r2SCAN + T-matrix and Boltzmann transport run on zinc-blende aluminum phosphide, Si replacing Al (Si_Al), 1E20 defects/cc, defect charge +1, free-carrier scattering off (remark: this method missed its lab check on dopants that give free carriers; the defect's scattering is probably a little low) finished: lattice thermal conductivity at 300 K with defect scattering from force-constant changes only = 88.7 W m⁻¹ K⁻¹
r2SCAN run on am-InGaZnO4, hydroxyl's O at an O vacancy holding two H (charge +2) (remark: such values missed their lab check; a learned potential made the glass; some sites aren't minima in HSE06; some sites include a lasting rearrangement of the glass) finished: 15-site mean of the magnitude of C_Q = eQV_zz/h for O-17 = 5.52 MHz, ¹⁷O NMR quadrupolar coupling magnitude abs(C_Q), lowest of 15 sites = 3.77 MHz, 15-site maximum of the magnitude of C_Q = eQV_zz/h for O-17 = 7.47 MHz, 1σ width of the distribution of oxygen-17 quadrupolar coupling (C_Q) magnitudes over 15 sites = 0.92 MHz, 4-site mean of the magnitude of C_Q = eQV_zz/h for O-17 bound to 1 In and 1 Ga = 5.25 MHz, size of the quadrupole coupling C_Q of ¹⁷O (mean over the 3 sites where it's bonded to 1 In, 1 Ga and 1 Zn) = 5.49 MHz
r2SCAN+rVV10 run on tetragonal (P42/nmc) ZrO2:Ca with Ca at a cation-site fraction of 6.25% and compensating V_O at an O-site fraction of 3.12%, film constrained in plane to the (111) net of the polar phase, biaxially strained by -2%, own lowest-energy orientation, alloy modeled by one Zr30Ca2O62 SQS (remark: not checked against measurements; the tetragonal cell is distorted, and is tetragonal only on average) finished: one third of the trace of the optical dielectric tensor = 4.96
r2SCAN-D4//ωB97X-D3(BJ) run on the gas-phase dissociative electron attachment e⁻ + C4F10 → CF3CFCF2CF3 + F⁻, parent molecule: decafluorobutane (remark: not checked against measurements) finished: thermochemical onset at 0 K = 1.45 eV
HSE06 + Boltzmann transport with a constant relaxation time run on lutetium telluride Lu8Te [P-62m], geometry optimized at the r²SCAN level (remark: the same calculation in r2SCAN missed its lab check on Hall coefficients for a constant mean free path; a component's sign depends on the scattering that is assumed; so anisotropic that a polycrystal's value can lie far from the mean) finished: low-field ordinary Hall constant at 295 K for a field applied along the a direction (positive if hole-like) = -3.67 ×10⁻¹⁰ m³/C, ordinary part of the weak-field Hall coefficient at 295 K for H//c (R_H < 0 if electron-like) = -41.7 ×10⁻¹⁰ m³/C, ordinary Hall effect (OHE) coefficient averaged over orientations at 295 K (weak field, negative for electrons) = -16.3 ×10⁻¹⁰ m³/C
DD-PBE0 on HSE06 geometries run on diamond cubic silicon, substitutional Fe (Fe_Si), charge +1, spin 3/2, about Cs symmetry, nucleus: Si with 4 Si at 2.35 to 2.38 Å, 3.92 Å from the atom with the most spin (remark: not fully relaxed; may be spin-contaminated; not a gapped ground state in this method; sensitive to the k-mesh; the isotropic part lacks core polarization) finished: isotropic hyperfine constant a(²⁹Si) = -6.49 MHz, ²⁹Si anisotropic hyperfine parameter b (with A∥ = a + 2b) = -0.81 MHz
rev-vdW-DF2 run on bare (-111)-oriented monoclinic ZrO2 surface, ordered monolayer of the thiol C2H6S (R-SH → RS* + H*, R = ethyl, H* on a surface anion) (remark: this kind of calculation missed its lab check; at one density or more, protons moved, so the layer isn't quite the equation's product) finished: optimal packing density in terms of energy per molecule, comparing 2.25 and 4.51 = 2.25 molecules/nm²
optB88-vdW//r2SCAN+rVV10 run on model SiOCH: methylated a-SiO2, 2.8 Si-CH3 nm⁻², 1.4 OH nm⁻², reaction O-H* + SiMe2(nOct)(NMe2) → O-SiMe2(nOct)* + HNMe2 (SiMe2(nOct)(NMe2) = (dimethylamino)dimethyl(octyl)silane), 2.90 nm² supercell (remark: r2SCAN+rVV10 missed its lab check on barriers; one patch of a glass that a learned potential made; the slab may have a lower form) finished: activation barrier relative to the adsorbed state = 0.59 eV, ΔE_TS (vs. separated reactants) = -0.82 eV